DFT results

| Formula | Symmetry | System | Functional | VBM depth below vacuum [eV] |
|---|---|---|---|---|
| ZnPS₃ | C2/m | nanosheet, 3-layer-thick film | PBE+D3(BJ) | 6.00 |